First-principles data

r2SCAN ΔSCF on r2SCAN+rVV10 geometries gives a surface O atom (bonded to Zn, and to Hf of the adsorbate; 0.6 Å above the adsorbate-free surface's top heavy atom) beside the adsorbed product of the step O-H* + HfCl4 → O-HfCl3* + HCl on hydroxylated wz-ZnO(0001) (5.6 μ-OH nm⁻²) (surface coverage 0.92 nm⁻²) (remark: its lab check passed, but had no case like this; the slab has an unscreened polarization field; the product may have lower forms) a final-state (screening) part of the O 1s shift (relative to the substrate's own line) of 0.27 eV.